Simulation summary

Within r2SCAN, CaMgGe₂ in Pnma, No. 62 is found to have a ⟨q_Bader⟩(Ca) of 1.37 e, a ⟨q_Bader⟩(Mg) of 1.52 e and a ⟨q_Bader⟩(Ge) of -1.44 e.
Within r2SCAN+rVV10, InSnTe3 in C2/m is found to have a real part of the dielectric function at 633 nm of 12 and an imaginary part of the dielectric function at 633 nm of 15.
Y2TiSi2 in P4/mbm was studied in r2SCAN, where its Si–Si nearest-neighbor distance equals 2.42 Å, its dNN(Ti–Si) equals 2.82 Å and its dNN(Y–Si) equals 2.91 Å.
Mn₃O₄F₂ in P2₁/c, No. 14 was studied in r2SCAN+U, where its μ_F equals 0.03 μ_B.
NiBO₃ in R3̄c, No. 167 was studied in HSE06, where its calculated bandgap equals 0.00 eV.
Within r2SCAN, MgRh₃B in P6₃/mmc, No. 194 is found to have a dip position in the reflection spectrum of 740 nm and a reflectance at the local minimum of the reflection spectrum of 56 %.
Within r2SCAN, Zr3Cu6Ga5 in Immm is found to have a spectral width of the hyperbolic regime of 0.00 eV and an average interband contribution to Im(ε) in the 800–2500 nm range of 39.
Within HSE06, SrHoIO6 in P-31c (remark: 4f levels left out) is found to have a calculated bandgap of 4.54 eV.
Within r2SCAN+rVV10, Cm₆OsBr₁₀ in P1̄, No. 2 is found to have a total moment μ_tot of 0.00 μB per formula unit.
SnB₅O₇F₃ in Cmc2₁, No. 36 was studied in r2SCAN, where its elastic modulus c11 equals 174 GPa, its elastic modulus c12 equals 9.5 GPa, its elastic modulus c13 equals 29.8 GPa, its elastic modulus c22 equals 63.6 GPa, its elastic modulus c23 equals 16.2 GPa and its elastic modulus c33 equals 59.2 GPa.
Within r2SCAN, AuAsO₃ in C2/m, No. 12 is found to have a K/G of 2.77, a P-wave velocity VP of 4.64 km s⁻¹, a shear sound velocity of 2.29 km s⁻¹, an average speed of sound of 2.57 km s⁻¹, a Debye temperature θD of 327 K and a minimum phonon thermal conductivity of 0.94 W/(m·K).
Within r2SCAN, Zr₂V₂Rh in I4/mmm, No. 139 is found to have a net magnetization of 0.00 μB/atom.
pentahydrite (MgSO₄·5H₂O) was studied in r2SCAN+rVV10, where its K/G equals 2.15, its P-wave velocity VP equals 5.78 km s⁻¹, its shear sound velocity equals 3.10 km s⁻¹, its average speed of sound equals 3.46 km s⁻¹, its Debye temperature θD equals 508 K and its minimum phonon thermal conductivity equals 1.6 W/(m·K).
Within r2SCAN, MgPtGa₆ in C2/m, No. 12 is found to have a Pt-5d N(EF) per eV per Pt atom of 0.15, a Ga-4s N(EF) per eV per Ga atom of 0.065 and a Ga-4p N(EF) per eV per Ga atom of 0.30.
RbMnF4·H2O in C2/c was studied in r2SCAN+U, where its zz component of the Rb electric-field-gradient tensor in its principal axis system equals 3.49 ×10²¹ V/m², its quadrupole asymmetry parameter for rubidium equals 0.69, its Rb quadrupolar coupling magnitude equals 11.3 MHz, its highest NQR transition frequency for Rb equals 6.08 MHz, its zz component of the O electric-field-gradient tensor in its principal axis system equals -13.2 ×10²¹ V/m² and its quadrupole asymmetry parameter for oxygen equals 0.76.
Within HSE06, C₁₃H₁₇FO₂ in C2, No. 5 is found to have a calculated Eg (direct) of 5.26 eV and a calculated Eg^SOC of 5.26 eV.